Calculated properties

LAK on r2SCAN geometries predicts that an O atom (bonded to 2 Ga and 1 Zn; 2.72 Å from the defect) at an O vacancy holding one H (charge -1; as H on metal; the missing O was bonded to 1 Ga and 3 Zn; nearest metals Ga at 1.8 Å, Zn at 2.0 Å, Zn at 2.0 Å, Zn at 2.6 Å and In at 3.3 Å) in amorphous multicomponent oxide with In, Ga and Zn cations in a mole ratio of 1:3:6 (remark: such values missed their lab check; a learned potential made the glass; it may ionize in a larger cell; metals trap two of the electrons, and in HSE06 such forms are almost never as stable as charge +1) has a NQCC C_Q for ¹⁷O of 4.03 MHz. HSE06 ΔSCF on r2SCAN+rVV10 geometries predicts that a surface C atom (bonded to 3 H, and to C of the adsorbate; 1.7 Å above the adsorbate-free surface's top heavy atom) beside reacted butanal (turned into C5H11O (with CH3 from the slab, on Si)) on TMS-silylated amorphous SiO<sub>2</sub> with 2.1 O-SiMe3 and 2.1 OH per nm² (θ = 0.69 nm⁻²) (remark: its lab check passed, but had no case like this; one small patch, and a learned potential made the glass; the surface is metastable, as it has a lower form; other products may be lower) has an E<sub>B</sub>(C 1s) (adsorbate-free surface E<sub>vac</sub> = 0, calibrated to one experimental line) of 289.64 eV. ωB97M-V//ωB97X-D3(BJ) gives gaseous CoO(CH2CHCH2)(CO)2 (remark: the singlet is spin-contaminated, so the true gap may be twice this; a species has a lower, rearranged form) a spin-state splitting (singlet minus triplet) of 25.2 kJ mol⁻¹. HSE06 on r2SCAN geometries predicts that an O atom (bonded to 3 Ga; 2.88 Å from the defect) at interstitial H (charge +1; as a hydroxyl; nearest metals Ga at 2.3 Å, Ga at 2.4 Å, Ga at 2.7 Å, Ga at 2.7 Å and Ga at 3.0 Å) in a-Ga<sub>2</sub>O<sub>3</sub> (remark: such values missed their lab check; a learned potential made the glass) has a NQCC C_Q for ¹⁷O of 5.27 MHz.